{"formula": "Si: silicon with 1 B and 1 F added, and 3 Si removed, in charge state −1, structure fde0d0", "xc": "r2SCAN meta-GGA", "energy change from the start [eV]": -0.72}
{"formula": "HfO2: monoclinic HfO2 with 3 C, 1 F and 1 H added, and 3 O removed, in charge state +2, structure 0e5548", "xc": "r2SCAN meta-GGA", "energy change from the start [eV]": -6.06}